DFT results

Within scalar-relativistic ωB97M-V, an isolated neutral Al–Co atom pair (lowest electronic state found, relative to the separate atoms) (remark: not checked against measurements) is found to have an interaction energy at a separation of 1 Å of 53.69 eV, an interaction energy at a separation of 1.1 Å of 33.08 eV, an interaction energy at a separation of 1.2 Å of 20.89 eV, an interaction energy at a separation of 1.3 Å of 13.43 eV, an interaction energy at a separation of 1.4 Å of 8.278 eV and an interaction energy at a separation of 1.5 Å of 4.887 eV. β-Ni₃Sb (r2SCAN structure) was studied in DFT-PBEsol (remark: the lattice has imaginary phonons at 295 K in one or more functionals), where its areal ballistic conductance for transport normal to the (001) plane equals 1.14 ×10¹⁵ S/m², its areal ballistic conductance for transport normal to the (110) plane equals 1.08 ×10¹⁵ S/m² and its areal ballistic conductance for transport normal to the (111) plane equals 1.10 ×10¹⁵ S/m².